Q: What does r²SCAN give for Al at an interstitial site in zinc-blende cadmium sulphide (remark: with the framework broken)?
A: The Al binding energy (one added atom) is -3.05 eV.

Task: estimate the r2SCAN+rVV10 result for AsTeS5 (P1).
Answer: shear modulus μ 5 GPa and elastic modulus 13 GPa